DFT results

The reaction SiH2Cl* + H* → SiH2* + HCl(g) (elimination from an adsorbed fragment; the group's Cl leaves with the other site's H) at the two atoms of one dimer (Ge-SiH2Cl and Ge-H) on H/Ge(001)-(2×1), H-covered everywhere but the reaction site (in-plane supercell area 2.56 nm²) was studied in r2SCAN+rVV10 (remark: not checked against measurements; the path's product lies well above the lowest), where its reaction energy to the separated products equals 2.66 eV, its reaction energy ΔE before by-product desorption, products adsorbed equals 2.39 eV and its desorption energy of the gaseous product equals 0.26 eV.